{"formula": "trigonal CInSnV", "sg": "P3m1", "case": "at 0.5 GPa", "xc": "DFT (r2SCAN)", "magnetization M [Bohr magnetons per atom]": 0.44}
{"formula": "rhombohedral GeSi", "sg": "R-3m", "xc": "MACE-MPA-0 (machine-learned potential)", "bulk modulus [GPa]": 78}
{"formula": "orthorhombic MoPtSe4", "sg": "Cmmm", "xc": "WC", "magnetization M [Bohr magnetons per atom]": 0.10}
{"formula": "antiperovskite BInSc3", "sg": "Pm-3m", "case": "at 3 GPa", "xc": "AM05", "D(E) averaged from about 0.2 eV below to about 0.2 eV above EF [states/eV per atom]": 1.083}
{"formula": "BeGeP2", "sg": "I-42d", "case": "+3% uniaxial strain along [001]", "xc": "PET-OMat-S (machine-learned potential)", "lowest zone-center optical phonon frequency (negative if imaginary) [cm⁻¹]": 137.8}
{"formula": "rhombohedral LaPt2Si", "sg": "R-3m", "case": "+2% uniaxial strain along [11-20], other dimensions held", "xc": "DFT (PBEsol)", "D(E) averaged from about 0.2 eV below to about 0.2 eV above EF [states/eV per atom]": 0.445, "average Fermi velocity [10⁵ m/s]": 6.305, "strain energy Es [meV/atom]": 4.690, "longitudinal stress in uniaxial tension (+) or compression (−) [GPa]": 3.897}
{"formula": "monoclinic AlGaIn4N6", "sg": "Cm", "case": "-2% uniaxial strain along [001]", "xc": "DFT (PBEsol)", "volume [Å³/atom]": 13.8}
{"formula": "Cu3Mn3AsSb2", "sg": "P3m1", "xc": "SevenNet-0 (machine-learned potential)", "heat of formation [eV atom⁻¹]": 0.09}
{"formula": "cubic AgAlCu2", "sg": "Fm-3m", "xc": "PET-OMat-S (machine-learned potential)", "remark": "without LO-TO splitting", "top zone-centre optical mode [cm⁻¹]": 232}
{"formula": "BiSbSe3", "case": "2D sheet, +2% uniaxial strain along a shortest lattice vector", "xc": "r²SCAN+D3(BJ)", "remark": "doubtful", "ionization potential (IP) [eV]": 5.93}
{"formula": "orthorhombic As2CdGa2", "sg": "Cmmm", "xc": "PET-OMAD-S (machine-learned potential)", "heat of formation [eV atom⁻¹]": 0.10}
{"formula": "GeCoSi", "sg": "F-43m", "xc": "DFT (PBEsol)", "remark": "without LO-TO splitting", "top zone-centre optical mode [cm⁻¹]": 298}
{"formula": "TiO2", "sg": "C2221", "experiment": "TiO2 (anatase, I41/amd): electron mass 1 m_e (smallest effective mass, slightly oxygen-deficient)", "xc": "DFT (PBEsol)", "CBM effective mass [m0]": 1.01}
{"formula": "Zn3In2Te6", "sg": "P3m1", "xc": "SevenNet-l3i5+D3(BJ) (machine-learned potential)", "volume [Å³/atom]": 30.8}
{"formula": "monoclinic GeO7Sc2Si", "sg": "Cm", "case": "at 8 GPa", "xc": "DFT (PBE)", "remark": "without LO-TO splitting", "top zone-centre optical mode [cm⁻¹]": 1084}
{"formula": "trigonal AgLaOTe", "sg": "P3m1", "xc": "r²SCAN+D3(BJ)-ATM", "volume [Å³/atom]": 25.7}
{"formula": "tetragonal HfO9Sn2Sr3", "sg": "P4/mmm", "xc": "DFT (PBEsol)", "volume [Å³/atom]": 13.5}
{"formula": "rhombohedral C5PbSi4", "sg": "R3m", "case": "-1.2% biaxial strain in the (0001) plane", "xc": "GFN1-xTB (tight binding)", "calculated E_gap [eV]": 1.33}
{"formula": "Cl4InLi", "case": "2D sheet", "xc": "SevenNet-l3i5 (machine-learned potential)", "lowest zone-center optical phonon frequency (negative if imaginary) [cm⁻¹]": 87.46}
{"formula": "CdO4Sn3", "case": "2D sheet, -2% uniaxial strain in its plane, at right angles to a shortest lattice vector", "xc": "DFT (PBEsol)", "remark": "doubtful", "direction-averaged hole mass mh (harmonic mean) [m0]": 3.556}
{"formula": "orthorhombic GeSi5", "sg": "Pmma", "case": "-0.8% uniaxial strain along [010]", "xc": "DFT (PBEsol)", "direction-averaged hole mass mh (harmonic mean) [m0]": 0.199, "strain energy Es [meV/atom]": 0.650, "longitudinal stress in uniaxial tension (+) or compression (−) [GPa]": -1.245}
{"formula": "monoclinic MoO6W", "sg": "P21", "case": "+2.25% uniaxial strain along [100]", "xc": "HSE06@PBE", "remark": "doubtful: the cells may differ in a second way, such as a distortion that only some of them made, so their differences needn't come from the stated change", "calculated E_gap [eV]": 3.02}
{"formula": "trigonal CdHgSe3Sn", "sg": "P3m1", "xc": "hybrid DFT (HSE06)", "calculated Eg^dir [eV]": 1.249}
{"formula": "rhombohedral Cd5STe4", "sg": "R3m", "case": "+0.8% uniaxial strain along [11-20]", "xc": "PET-OMat-S (machine-learned potential)", "volume [Å³/atom]": 34.3}